[DFT (PBEsol)] Mg2Rh5CoB2 (P4/mbm): D(E) averaged from about 0.4 eV below to about 0.4 eV above EF = 0.567 states/eV per atom, near-EF spin polarization = -34.56 %, highest spin moment of any atom = 2.034 Bohr magnetons
[MS2] BiInSb2Te6, sheet (remark: doubtful): EA = 4.81 eV
[DFT (r2SCAN)] YZr3N4 (Cmmm): D(E) averaged from about 0.4 eV below to about 0.4 eV above EF = 0.279 states/eV per atom
[DFT (r2SCAN)] W4RuIr3 (No. 42): ρ = 19.67 g/cm3, average nearest-neighbor distance = 2.720 Å, unit-cell parameter a = 5.556 Å, cell length b = 8.936 Å, unit-cell parameter c = 9.613 Å, average distance from Ir to its 12 nearest neighbors = 2.766 Å
[rev-vdW-DF2] BaCaAs2 (P-6m2) (remark: doubtful: it includes the strain energy of another functional's geometry): heat of formation = -1.11 eV/atom
[DFT (PBEsol)] hcp Co (P63/mmc) (remark: doubtful): D(E) averaged from about 0.4 eV below to about 0.4 eV above EF = 1.015 states/eV per atom
[DFT (LDA)] AuGa2 (No. 225), (1 1 1) face, 3.5 Å film: D(E) averaged from about 0.2 eV below to about 0.2 eV above EF = 0.372 states/eV per atom
[MACE-MPA-0+D3(BJ) (machine-learned potential)] Ga2Al4N3P3 (No. 156), tin incorporated on the gallium sublattice (Sn_Ga) (4-fold site), 1 in 8: substitution energy E_sub = 1.37 eV
[DFT (r2SCAN)] Hf3Zr2CN4 (I4mm): bulk modulus B0 = 266 GPa
[hybrid DFT (HSE06)] In2GaAlSe6 (No. 15), (0 0 1) face, 10.5 Å film: γ_surf = 0.26 J m-2
[GFN1-xTB (tight binding)] Nb2WMoS8 (No. 6): D(E) averaged from about 0.4 eV below to about 0.4 eV above EF = 0.639 states/eV per atom
[DFT (PBEsol)] Sc6Sn2Si (No. 189): lowest zone-center optical phonon frequency (negative if imaginary) = 91.70 cm^-1
[DFT (r2SCAN)] Sc3Ir2Zn (No. 123) (remark: doubtful): D(E) averaged from about 0.2 eV below to about 0.2 eV above EF = 0.275 states/eV per atom
[DFT (r2SCAN)] Ga4PAs3 (P3m1), neutral P-on-As antisite (site 2 of 6), 48-atom cell, from the pure elements: formation energy E_f = -0.13 eV
[PET-OMat-S (machine-learned potential)] CaLa2Zn (No. 71): heat of formation = -0.10 eV/atom
[r2SCAN+D3(BJ)] NbW3S2Se6 (No. 44), neutral selenium monovacancy (V_Se) (site 1 of 3), 24-atom cell: mean outward NN displacement Δr around the defect = -0.125 Å, largest atomic shift in the host crystal = 0.159 Å